| Formula | Space group | System | Method | Remark | E$_{form}$ [eV] |
|---|---|---|---|---|---|
| Hf3SSe5 | P3m1 | neutral Se vacancy (site 3 of 5), 63-atom cell, from the pure elements | PBE+D3(BJ) | doubtful | 3.40 |
| cuprite cuprous oxide | - | neutral V$_{\mathrm{O}}$ center, 24-site supercell, μ_Cu at the Cu-rich limit | PBE | doubtful | 1.00 |
| In2Ga3AlP6 | P3m1 | neutral Ga vacancy (site 2 of 3), 36-atom cell, from the pure elements | r2SCAN+D3(BJ) | doubtful: it includes the strain energy of another functional's geometry | 4.94 |
| Ca1 Ga2 | No. 194 | neutral V$_{\mathrm{Ga}}$ center, 24-site supercell, μ_Ga at the Ga-rich limit | PET-OMat-S (machine-learned potential) | - | 1.55 |
| C15 NbCr2 | Fd-3m | neutral Nb vacancy, 24-atom cell, Cr-rich | PBEsol | - | 4.22 |
| InGa2AlAs4 | P3m1 | neutral As vacancy (next to 1 Al and 3 Ga), 32-atom cell, from the pure elements | PET-OMat-S (machine-learned potential) | - | 2.93 |
| Se1 Te1 W1 | No. 8 | neutral V$_{\mathrm{W}}$ center (next to 2 Se and 4 Te), 24-atom host supercell, chemical potentials taken from the elemental phases | r2SCAN+rVV10 | doubtful: it includes the strain energy of another functional's geometry | 2.72 |
| ZnGa2S2Se2 | Cmm2 | neutral Se vacancy, 28-atom cell, from the pure elements | MACE-MPA-0 (machine-learned potential) | - | 2.40 |
| Nb1 O5 Ta1 | No. 12 | neutral Nb$_{\mathrm{Ta}}$ center, 28-atom host supercell, chemical potentials taken from the elemental phases | PET-OMat-S (machine-learned potential) | - | 1.19 |
| C2 Si1 Sn1 | No. 156 | neutral V$_{\mathrm{Si}}$ center, 36-atom host supercell, chemical potentials taken from the elemental phases | PBEsol | - | 7.25 |
| Mo1 N2 Zr1 | No. 187 | neutral V$_{\mathrm{N}}$ center, 36-atom host supercell, chemical potentials taken from the elemental phases | LDA | doubtful: it includes the strain energy of another functional's geometry | 3.72 |
| L-antimony(III) oxyfluoride | - | neutral V$_{\mathrm{Sb}}$ center, 24-atom host supercell, chemical potentials taken from the elemental phases | MACE-MPA-0+D3(BJ) (machine-learned potential) | - | 5.12 |